Relaxed structures from a DFT study of In on Al's site near the interface of amorphous Al2O3 on amorphous InGa3Zn2O8

They can include metastable forms and reference structures, such as a clean host or a free molecule. Learned potentials proposed many of the starting structures, and made any amorphous part.

A periodic cell (Al103Ga60In21O316Zn40, charge +1, net moment 1 μB), relaxed in HSE06:
540
Lattice="11 11 0 -11 11 0 0 0 25.3497" pbc="T T T"
In 6.726 8.321 0.131
O 8.169 9.72 0.097
Ga -2.689 3.843 0.177
O -3.154 9.34 0.229
Ga -2.603 14.971 0.223
O 0.255 9.869 0.281
O 0.387 20.929 0.271
In 2.442 3.76 0.373
O 5.267 6.864 0.371
In 2.522 14.902 0.41
O -5.417 7.179 0.684
Zn -3.501 11.265 0.683
Zn -7.362 11.645 0.668
Zn 3.564 11.697 0.666
Ga -1.442 9.061 0.938
Zn 7.903 11.63 0.874
Ga -5.633 15.991 0.947
Ga -1.278 20.17 0.916
Ga 3.257 7.128 0.976
Ga 5.536 16.234 0.958
Ga 3.478 18.327 0.985
O -2.03 16.537 1.118
O -2.107 5.337 1.22
In -0.104 6.135 1.249
O 1.425 7.666 1.207
O -5.247 14.1 1.199
O 5.795 14.212 1.2
O 3.68 16.456 1.153
In 0.004 17.204 1.24
O 1.539 18.718 1.185
O 3.518 5.278 1.284
O -2.094 2.696 1.565
O -2.041 13.914 1.622
O 0.351 1.001 1.738
Zn -0.139 2.857 1.68
O -7.66 10.1 1.75
O 0.315 11.978 1.728
O -8.022 13.237 1.676
O 2.954 13.309 1.684
Zn -0.09 13.866 1.664
O 3.268 10.14 1.753
Zn -9.492 9.66 1.905
Zn 1.436 9.666 1.87
O 6.378 11.397 2.125
O -2.024 10.51 2.156
O 9.072 10.556 2.247
O -4.724 11.32 2.205
O -1.175 7.754 2.331
O 0.722 15.476 2.337
O -1.163 18.849 2.334
O 0.614 4.45 2.395
O 7.016 8.095 2.45
Ga -4.949 13.054 2.644
Ga 6.032 13.106 2.611
O 3.896 7.743 2.66
O -5.058 16.523 2.7
Zn -2.726 17.485 2.678
O -5.013 5.521 2.797
Zn -2.748 6.382 2.793
O -7.065 7.808 2.772
O -3.77 7.988 3.099
Ga -0.71 11.36 3.141
Zn -2.354 3.675 3.21
Ga 10.392 11.387 3.208
Ga 5.562 7.286 3.282
Zn -2.396 14.77 3.266
Ga -5.397 7.286 3.37
Ga 3.851 9.9 3.444
In 7.313 10.022 3.394
Ga -7.125 9.866 3.474
In -3.706 9.986 3.486
Ga -8.155 13.004 3.461
Ga 2.818 13.017 3.466
O 0.382 9.808 3.589
O 0.444 20.824 3.606
O 0.91 6.71 3.905
O 7.29 13.441 3.927
O -6.336 13.542 3.86
O -3.701 13.456 3.929
O 4.65 13.538 3.854
Zn -6.242 15.585 3.896
Zn 4.762 15.58 3.91
O 0.935 17.731 3.855
Ga -0.327 8.063 3.957
Ga -0.282 19.091 3.962
Ga 1.244 4.803 4.092
O -8.114 11.344 4.148
Ga 1.255 15.815 4.064
Zn 2.75 7.141 4.226
O 2.895 11.36 4.17
O -2.317 5.201 4.305
O 5.467 9.66 4.275
O -0.979 12.797 4.3
O -2.441 16.365 4.256
Zn 2.785 18.132 4.296
O -0.965 1.796 4.358
O -5.566 9.727 4.414
O 1.807 2.976 4.57
O 1.753 13.957 4.579
O 3.109 5.257 4.679
O 3.086 16.212 4.655
O -8.029 8.899 5.031
O 3.025 8.89 4.961
O 8.568 10.636 4.961
O -2.388 10.663 4.964
O 5.316 7.21 5.114
Zn 1.624 10.293 5.111
O -5.852 7.194 5.186
Zn -9.356 10.328 5.164
Ga -2.689 12.517 5.202
Ga 8.288 12.497 5.208
O -0.992 8.015 5.637
Ga 5.456 13.448 5.571
Ga -5.53 13.464 5.577
O -5.118 15.269 5.594
O 5.891 15.25 5.622
O -1.011 19.014 5.609
O 0.52 4.68 5.838
O 0.488 15.705 5.79
Zn -0.343 2.918 5.929
Ga 4.682 8.818 5.932
Zn -0.314 13.906 5.863
Ga -6.385 8.823 5.994
O 6.615 12.139 6.09
O -4.364 12.159 6.103
In -3.202 4.953 6.206
In -3.24 16.024 6.203
Zn 4.765 5.881 6.385
Zn 4.798 16.834 6.447
O -2.283 2.832 6.517
In 2.429 3.85 6.533
O -2.266 13.876 6.474
In 2.409 14.876 6.518
Zn -0.259 6.332 6.596
Zn -0.271 17.341 6.583
In -1.9 9.563 6.715
In 9.095 9.56 6.711
O 0.623 10.279 6.702
O 4.019 13.449 6.733
O 0.568 21.289 6.704
O -6.957 13.442 6.75
O 4.547 10.422 6.92
O -6.472 10.426 6.994
O -3.918 9.173 7.244
O 7.065 9.158 7.201
Ga -4.705 10.818 7.366
Ga 6.304 10.815 7.383
O 0.955 2.467 7.467
O -1.819 5.693 7.463
O 1.314 7.062 7.487
O 0.938 13.495 7.452
O -1.835 16.729 7.454
O 1.312 18.067 7.462
O -4.719 17.009 7.63
O 3.616 5.092 7.726
O -4.697 5.986 7.682
O 4.232 8.023 7.711
O 3.58 16.092 7.735
O -6.783 8.036 7.801
Ga 0.86 8.754 7.81
Zn -9.525 11.587 7.801
Zn 1.477 11.629 7.755
Ga 0.845 19.752 7.797
O 8.83 11.238 8.106
O -2.124 11.268 8.076
Ga 4.421 12.929 8.44
O -0.887 8.864 8.488
Ga -6.562 12.912 8.46
In -2.965 13.217 8.462
In 8.039 13.214 8.517
O -0.904 19.823 8.461
Ga 3.86 9.772 8.594
Zn 2.86 6.693 8.711
Ga -7.142 9.778 8.679
O -4.876 12.159 8.693
O 6.108 12.178 8.682
Zn 2.857 17.696 8.697
In -4.829 7.817 8.798
In 6.165 7.814 8.764
O 3.143 11.713 8.845
O -8.97 9.525 8.917
O 2.069 9.469 8.944
O -7.852 11.726 8.892
Ga -5.574 15.831 8.925
O -3.894 14.99 9.036
Ga 5.477 15.826 8.994
O -3.861 3.985 9.122
Ga 0.378 2.742 9.241
Ga 0.362 13.747 9.234
Zn -2.232 16.12 9.224
Zn -2.21 5.137 9.251
O -1.34 3.218 9.548
O -1.366 14.211 9.522
O -5.527 9.693 9.642
O 5.473 9.713 9.568
O -6.52 14.3 9.65
O 4.479 14.3 9.649
O 0.253 0.868 9.704
O 0.273 11.871 9.687
Ga -1.395 10.943 9.784
Ga 9.581 10.954 9.813
O 1.604 14.964 9.843
O 1.608 3.96 9.861
O 4.845 6.302 9.947
Ga -1.496 7.921 9.943
Ga -1.524 18.909 9.918
O -6.131 6.291 9.986
O -3.211 7.311 9.975
O -3.239 18.308 9.964
O -0.917 6.246 10.364
Zn -9.068 11.05 10.382
Zn 1.953 11.043 10.357
O -0.954 17.233 10.356
Zn -4.706 11.237 10.571
Zn 6.274 11.252 10.551
O -2.782 12 10.56
O 8.208 12.032 10.572
O 2.097 17.926 10.626
O 2.122 6.904 10.655
Ga 3.083 3.347 10.841
Ga 3.077 14.364 10.835
O -1.199 9.488 11.001
O -1.221 20.474 10.983
In 0.732 5.404 11.216
In 0.726 16.423 11.166
O -8.012 9.796 11.346
O 2.984 9.809 11.371
O -8.556 12.748 11.519
O 2.442 12.767 11.521
In -1.837 2.617 11.692
In -1.874 13.58 11.671
Zn -3.169 17.303 11.743
Zn -3.157 6.325 11.76
Ga 4.428 6.363 11.755
Ga 4.451 17.369 11.786
Ga 2.205 8.283 11.911
Ga 2.203 19.28 11.908
O 3.575 4.659 12.049
O -0.036 14.539 11.986
O 3.568 15.67 12.049
O -0.01 3.559 12.074
O -5.673 12.02 12.078
O 5.33 12.025 12.066
O -2.796 4.467 12.152
O -2.795 15.448 12.156
O -4.915 6.928 12.424
O 6.071 6.908 12.403
Zn -7.311 11.141 12.55
Zn 3.694 11.155 12.552
O -0.695 1.076 12.815
Ga 1.084 1.54 12.811
O -0.691 12.097 12.838
Ga 1.091 12.56 12.824
Ga -1.144 20.093 12.838
Ga -1.132 9.112 12.861
O 3.504 7.463 12.985
O -2.493 7.861 12.968
O 0.639 8.334 13.007
O 3.495 18.461 12.992
O -2.503 18.84 12.952
O 0.629 19.313 12.99
O 0.667 5.657 13.314
O 0.625 16.637 13.279
Ga -4.806 12.854 13.428
Ga 6.206 12.866 13.407
Ga 6.741 8.237 13.535
O -9.021 11.059 13.525
O 1.991 11.095 13.533
Ga -4.247 8.256 13.559
O -2.961 13.107 13.624
O 8.047 13.109 13.615
O -4.996 14.663 13.699
O 6.011 14.672 13.687
Al 0.064 15.049 13.704
Al -3.158 4.097 13.84
Al 0.154 4.069 13.842
Zn 4.131 4.14 13.788
O -4.424 10.048 13.803
O 6.575 10.03 13.782
Al -3.17 15.084 13.846
Zn 4.138 15.148 13.783
O 1.377 2.805 14.051
O 1.306 13.861 14.074
Al 0.725 7.074 14.296
Al 0.716 18.046 14.272
O -1.264 10.033 14.448
O 9.724 10.026 14.415
O -1.453 4.025 14.602
Ga -1.539 11.949 14.593
Ga 9.462 11.952 14.573
O -1.446 15.03 14.608
O -3.478 5.614 14.802
Al -7.245 7.5 14.842
Al 3.764 7.501 14.818
O -3.484 16.604 14.806
O 4.225 5.711 15.031
O 4.233 16.712 15.032
O -5.204 7.622 15.104
O 5.794 7.615 15.096
O -7.612 9.303 15.1
O 3.405 9.307 15.085
O -5.466 12.366 15.139
O 5.542 12.363 15.113
Al -8.969 10.481 15.164
Al 2.043 10.483 15.155
O 2.119 6.819 15.285
O -0.645 7.293 15.345
Al 6.505 10.846 15.312
Al -4.501 10.851 15.339
O 2.105 17.779 15.264
O -0.653 18.284 15.32
O 3.328 3.442 15.528
O 3.327 14.434 15.504
Al -5.094 5.801 15.634
Al -5.101 16.794 15.638
Al -2.207 6.506 15.746
Al -2.21 17.497 15.747
Al 1.515 2.524 15.828
Al 1.481 13.516 15.849
O -0.427 1.911 15.88
O 0.858 4.303 15.9
Al 2.561 5.143 15.873
O -2.906 11.383 15.92
O 8.098 11.378 15.906
O -0.43 12.91 15.892
Al 2.581 16.125 15.89
Al -1.02 20.002 15.907
Al -1.012 9.005 15.957
O 0.725 9.658 16.039
O -2.698 8.231 16.094
O -8.666 11.965 16.056
O 2.33 11.966 16.051
O 0.885 15.281 16.113
O -2.692 19.227 16.095
O 0.692 20.671 16.05
Al -6.169 13.708 16.187
Al 4.837 13.706 16.161
Al -1.123 3.575 16.384
Al -1.112 14.576 16.403
O -5.229 9.811 16.533
O 5.781 9.812 16.516
O -5.134 15.136 16.5
O 5.872 15.133 16.483
Al -4.368 8.225 16.743
Al 6.632 8.224 16.734
Al -6.895 9.368 16.739
Al 4.116 9.362 16.72
O -1.939 5.192 16.938
O -1.945 16.188 16.943
O -2.825 2.88 16.96
O -6.899 7.653 16.998
O 4.122 7.657 17.023
O -2.826 13.883 16.962
O -4.242 6.384 17.177
O -4.242 17.387 17.179
Al -3.607 4.428 17.361
Al -3.609 15.425 17.372
Al -2.932 12.224 17.483
Al 8.07 12.217 17.47
O 2.669 5.317 17.618
O -8.053 10.205 17.645
O 2.975 10.202 17.644
O 2.708 16.316 17.629
O 4.408 12.95 17.652
O -6.605 12.959 17.681
O 1.639 2.583 17.778
Al 1.221 9.625 17.767
O 1.637 13.533 17.808
Al 1.19 20.636 17.786
Al -8.231 12.035 17.922
Al 2.78 12.032 17.914
O -0.717 9.12 18.09
Al 2.947 17.991 18.148
O -0.583 3.482 18.2
Al 2.96 6.987 18.161
O 1.497 7.965 18.241
O -0.594 14.471 18.226
Al 1.253 15.353 18.236
O 1.487 18.967 18.225
O -0.712 20.135 18.157
Al 1.299 4.345 18.347
O -4.366 11.643 18.332
O 6.642 11.625 18.327
Al 0.018 1.819 18.541
O -4.065 8.547 18.469
O 6.931 8.556 18.458
O -1.529 11.823 18.482
O 9.45 11.822 18.505
O 0.229 5.734 18.618
O -10.008 11.239 18.585
O 0.996 11.193 18.605
Al 0.034 12.809 18.561
O 0.208 16.753 18.579
Al -1.437 5.07 18.949
Al -3.649 6.846 18.929
Al -3.657 17.856 18.928
Al -0.147 7.446 18.954
Al -1.436 16.077 18.956
Al -0.158 18.454 18.953
O -3.395 4.799 19.08
O -1.901 6.876 19.078
O -3.404 15.794 19.096
O -1.916 17.88 19.082
Al -5.771 12.57 19.226
Al 5.238 12.575 19.198
Al -1.427 10.255 19.332
Al -4.521 10.084 19.383
Al 6.482 10.089 19.367
Al 9.531 10.253 19.376
O -6.18 9.379 19.636
O 4.863 9.36 19.731
O -7.505 11.938 19.678
O 3.509 11.946 19.657
O 3.565 6.816 19.793
O 3.56 17.828 19.774
O 1.943 15.266 20.036
O 2.022 4.248 20.072
O -4.939 6.459 20.089
O 6.073 6.471 20.112
O 6.06 13.932 20.107
O -2.926 10.088 20.206
O -4.979 13.955 20.163
O 0.581 1.923 20.252
O 8.031 10.034 20.261
O 0.571 12.879 20.271
Al 1.095 11.132 20.487
Al -9.927 11.174 20.474
Al -4.735 15.736 20.544
Al 6.23 15.717 20.507
Al -5.997 7.85 20.62
O -8.831 9.748 20.569
O 2.241 9.737 20.63
O -5.157 11.494 20.622
O 5.817 11.493 20.617
O -1.129 4.704 20.676
O 0.282 7.513 20.673
Al 5.015 7.841 20.695
Al -7.155 10.454 20.662
Al 3.902 10.517 20.685
O -1.134 15.728 20.682
O 0.277 18.511 20.673
Al 3.036 5.518 20.835
O -0.453 10.304 20.768
Al 3.02 16.497 20.774
O -0.481 21.373 20.793
Al 1.418 3.051 21.248
Al 1.392 14.055 21.218
O 4.444 15.601 21.351
O 4.483 4.7 21.492
Al 0.121 5.844 21.515
Al -4.331 12.847 21.48
Al 6.65 12.855 21.466
Al 0.148 16.838 21.517
Al 1.818 19.156 21.514
Al 1.823 8.14 21.55
O -4.663 8.622 21.591
O 6.323 8.519 21.777
O 1.87 6.246 21.923
O -7.321 8.247 21.863
Al 7.679 9.543 21.94
Al -3.29 9.584 21.865
O 1.904 17.261 21.904
O -3.733 4.876 22.016
O 3.692 8.116 21.955
O 8.333 13.339 21.967
O -2.661 13.37 21.99
Al -2.053 4.205 22.131
O -3.72 15.919 22.073
O 2.755 13.455 22.244
Al -2.021 15.243 22.159
O -9.878 11.416 22.272
O 1.099 11.376 22.281
O -8.2 13.481 22.268
O 0.512 3.987 22.393
O 0.497 14.986 22.386
O -6.985 10.94 22.457
O 4.008 10.956 22.482
Al -0.284 10.165 22.585
Al 4.195 14.409 22.636
Al -0.273 21.19 22.593
O -1.821 9.057 22.711
Al -6.76 14.416 22.687
O -1.794 20.059 22.719
O -1.124 6.047 22.759
O -3.789 11.099 22.837
O 5.689 13.481 22.822
O -1.086 17.049 22.777
O 7.178 11.093 22.868
O -5.284 13.461 22.854
O 0.879 8.806 23.043
Al -8.403 11.842 23.021
Al 2.561 11.832 23.042
O 0.924 19.843 23.03
Al -4.362 5.766 23.419
O -5.921 6.409 23.37
Al 8.507 12.32 23.436
Al -1.691 7.475 23.531
Al -6.708 7.923 23.453
Al -5.519 10.793 23.478
Al -2.469 12.346 23.455
Al -4.261 16.776 23.532
O 5.093 6.42 23.606
Al 4.267 8.01 23.584
Al 5.449 10.877 23.561
Al -1.62 18.488 23.561
O -1.683 3.813 23.928
O -0.97 11.465 23.867
O 10.054 11.508 23.872
O -1.671 14.803 23.95
O -3.354 7.099 24.028
Al 0.066 4.014 24.051
O -5.539 9.145 24.123
Al 0.099 14.978 24.062
O -3.244 18.067 24.117
O 5.316 9.268 24.271
O 4.087 14.538 24.395
O -6.855 14.532 24.454
O -8.016 8.019 24.633
O 2.867 7.927 24.651
O -8.805 11.638 24.685
O 2.131 11.55 24.693
Al -5.185 13.552 24.748
Al 5.733 13.649 24.745
O -4.343 4.589 24.805
Al 1.063 8.35 24.781
O 7.58 12.993 24.806
O -4.303 15.525 24.847
Al 1.177 19.392 24.764
O -5.799 11.836 24.876
O 5.11 11.963 24.891
O -3.396 12.875 24.872
O 0.948 5.161 25.032
O -0.71 7.676 24.999
Al -4.363 8.182 25.039
O 0.979 16.156 25.013
O -0.594 18.735 24.998
O 0.551 2.63 25.078
O 0.543 13.596 25.071
Al 0.485 0.778 25.211
Al 0.423 11.745 25.212
